formula & case & theory & remark & result \\
\hline
amorphous Si$_{3}$N$_{4}$ surface terminated with 4.3 NH$_{2}$ and 4.3 NH per nm² & etch step (*N)3SiF + HF(g) + H2O(g) → (*N)2SiF2 + *NH + H2O(g) (HF breaking the Si-N back bond, with H2O as the proton's relay), at the Si atom initially bonded to one F (1.61 Å) and three N (1.74, 1.74, 1.75 Å), 1.74 Å bond cleaved, 1.16 nm² surface cell & HSE06-D3(BJ)//r²SCAN+rVV10 with a CCSD(T) cluster correction & not checked against measurements; one patch of a glass that a learned potential made; one site of one small amorphous model; the surface is metastable, as it has a lower form & co-adsorption energy of the two reactant molecules (negative if bound) -1.41 eV \\
silanol-terminated alpha-quartz SiO$_{2}$ (0001) surface, 9.7 OH nm⁻², all geminal & etch step (*O)2Si(OH)2 + HF(g) + NH3(g) → (*O)2SiF(OH) + H2O(g) + NH3(g) (HF replacing OH, with NH3 as the proton's relay), A = 1.44 nm² per surface cell & rev-vdW-DF2//r²SCAN+rVV10 & not checked against measurements; a proton is already shared or passed in the adsorbed state & co-adsorption energy of both molecules before reaction (negative if bound) -1.35 eV \\